According to HSE06 on r2SCAN geometries, an O atom (bonded to 1 In, 1 Ga and 1 Zn; 3.54 Å from the defect) at interstitial H (charge +1; as a hydroxyl; nearest metals Zn at 2.5 Å, Ga at 2.5 Å, Zn at 2.5 Å, Ga at 2.7 Å and Zn at 3.0 Å) in reduced-density amorphous InGaZnO₄ (ρ = 5.53 g cm⁻³) (remark: such values missed their lab check; a learned potential made the glass) has a quadrupole coupling C_Q of ¹⁷O of 5.67 MHz.
At the r2SCAN meta-GGA level, the (111)[1-10] symmetric tilt grain boundary in rutile TiO2 (remark: may depend on the cell's size) shows a shortest O-O distance of 2.54 Å, a shortest O-Ti distance of 1.78 Å and a shortest Ti-Ti distance of 2.85 Å.
At the ωB97X-D3(BJ) level, gaseous Ru(Me-amd)2(CO)2⁻ (doublet, anion of: dicarbonylbis(N,N'-dimethylacetamidinato)ruthenium) shows a shortest Ru-N distance (center to ligand) of 2.158 Å, a longest Ru-N distance (center to ligand) of 2.565 Å, a Ru-C distance (center to ligand) of 1.846 Å, a C-Ru-C angle of 92 degrees, a smallest C-Ru-N angle of 92 degrees and a largest C-Ru-N angle of 173 degrees.
At the PBE0-D3(BJ)//ωB97X-D3(BJ) level, the ionizing collision of an electron with a free RuFCl₂ molecule producing RuCl₂ + F⁺ + 2e (remark: not checked against measurements) shows a thermochemical threshold energy at 0 K of 20.70 eV.
According to transition-state theory on r2SCAN+rVV10 with RPBE's prefactor, a lone Cu adatom on the Ir-alloyed Co(0001) surface, with Ir in 25% of top-layer sites (remark: not checked against measurements; the added element's arrangement is assumed) has a rate per path of hopping in the easiest direction (25 °C) of 2.2e+10 s⁻¹ and a rate per path of hopping in the easiest direction (100 °C) of 5.2e+10 s⁻¹.
At the HSE06 hybrid DFT level, Cl on O's site in amorphous In-Zn oxide (In:Zn = 1:3) (at an O site originally bonded to Zn at 1.98 Å, Zn at 2.03 Å, Zn at 2.04 Å, In at 2.06 Å, Fermi level at the conduction band minimum, against ½Cl2 and ½O2) (remark: a learned potential made the glass; not checked against measurements; one site in one model) shows a formation energy (charge +1) of 1.64 eV.
At the rev-vdW-DF2//r2SCAN+rVV10 level, the reaction O-SiMe3* + TiCl4 → O-TiCl3* + SiMe3Cl (inhibitor's displacement; following O-H* + SiMe3(NMe2) → O-SiMe3* + HNMe2; the grafted Si is bonded to one O of the surface) on α-Al₂O₃(0001), hydroxylated, 15.3 bridging OH groups/nm² (A = 1.37 nm² per surface cell) (remark: not checked against measurements) shows an adsorption energy before reaction (negative if bound) of -0.53 eV and a reaction energy (from the separated reactants to the separated products, at the best site found) of -1.22 eV.
According to B2GP-PLYP-D3(BJ)//ωB97X-D3(BJ), gaseous HfCp(NMe2)2⁻ (singlet, anion of: (cyclopentadienyl)bis(dimethylamido)hafnium) (remark: more diffuse functions might bind the anion more; the ion is at best metastable) has an electronic energy of the triplet relative to the singlet of 0.54 eV.